Simulation summary

* SiO2 glass, one Kr atom, most stable location in one simulation box, center-to-nearest-atom distance in undisturbed glass: 3.09 Å, shortest contact: Kr···O 3.16 Å: r²SCAN on r²SCAN+rVV10 geometries (remark: not checked against measurements; a learned potential made the glass) solution energy (from the free gas, negative if bound) 0.01 eV